Task: estimate the optB88-vdW//rev-vdW-DF2 result for the MoO(OH)I<sub>2</sub> + H → MoOI<sub>2</sub> + H<sub>2</sub>O reaction with all species adsorbed on Mo(111) (remark: this method puts whole depositions too far uphill; a bond is so stretched that an adsorbate may be little more than its pieces).
Answer: energy change of the surface reaction, each species adsorbed on its own 1.21 eV

Task: estimate the HSE06 on r2SCAN geometries result for a Zn atom (bonded to 4 O; 3.43 Å from the defect) at an O vacancy holding one H (charge +1; as H on metal; the missing O was bonded to 1 Ga and 3 Zn; nearest metals Ga at 1.9 Å, Zn at 2.1 Å, Zn at 2.7 Å, Zn at 3.3 Å and Zn at 3.4 Å) in low-density a-InGaZnO<sub>4</sub> model with ρ = 5.53 g·cm⁻³ (remark: such values missed their lab check; a learned potential made the glass; the sign means little, as η is near 1).
Answer: C_Q (e²qQ/h) of ⁶⁷Zn -26.6 MHz

Task: estimate the r2SCAN+rVV10 result for the ligand transfer F* + NbCl5 → Cl* + NbFCl4, which hands Cl to a top Hf atom (originally bonded to 5 F and 3 O) on fluorinated m-HfO<sub>2</sub>(-111) with 18.3 F/nm² (1.31 nm² cell) (remark: the starting site has a lower form; the surface is metastable, as it has a lower form).
Answer: zero-point correction to the activation barrier from the adsorbed state 0.00 eV, zero-point contribution to the energy of the transition state above the separated reactants 0.03 eV and ZPE correction to E<sub>ads</sub> before reaction 0.03 eV

Task: estimate the r2SCAN+rVV10 result for the band of the bend of CH bonded to two C and Hf (mixed with the C-C stretch of CH bonded to two C and Hf; the 4th highest in wavenumber of 6 such; 2 modes per cell) at the reacting site after the step O-H* + O-Hf(C5H5)(NMe2)2* → (O)2Hf(C5H5)(NMe2)* + HNMe2 (earlier: HfCp(NMe2)3 binds at O-H and loses NMe2 as HNMe2) on amorphous SiO<sub>2</sub> surface model (OH coverage = 4.1 nm⁻²) (1.5 nm² cell) (remark: not checked against measurements; one small patch, and a learned potential made the glass; the product may have lower forms).
Answer: out-of-plane IR intensity per cell 33 km/mol

Task: estimate the B2GP-PLYP-D3(BJ)//ωB97X-D3(BJ) result for the gas-phase dissociative ionization e⁻ + CoBr(CO) → Co(CO)⁺ + Br + 2 e⁻ (remark: not checked against measurements).
Answer: 0 K thermochemical threshold energy 11.00 eV

Q: What does PBEsol with spin–orbit coupling + Landauer transport give for the Σ61 (11 1 0)[001] symmetric tilt grain boundary in bcc W (remark: the same calculation in r2SCAN missed its lab check)?
A: The RA is 0.559 fΩ m², the mean electron reflectivity is 31.3 % and the G/A (Landauer) is 0.5602 ×10¹⁵ S/m².

Task: estimate the B2GP-PLYP-D3(BJ)//ωB97X-D3(BJ) result for the gas-phase dissociative ionization e⁻ + FeCp(SiH3)(CO) → FeCp(SiH3) + CO⁺ + 2 e⁻ (remark: not checked against measurements; spin-contaminated).
Answer: 0 K thermochemical threshold energy 15.46 eV

Task: estimate the rev-vdW-DF2 result for H<sub>2</sub>O* on O-precovered Ru(10-15), 13.3 O nm⁻² (1.35 nm² cell) (remark: this method missed its lab check on clean surfaces; the layer rearranges into a higher form than its reference, and a lower one may exist; the search may have missed a lower arrangement of the layer).
Answer: adsorption energy E<sub>ads</sub> (negative = bound) -0.60 eV and ΔE<sub>ads</sub> relative to the clean surface (positive = weaker adsorption) 0.24 eV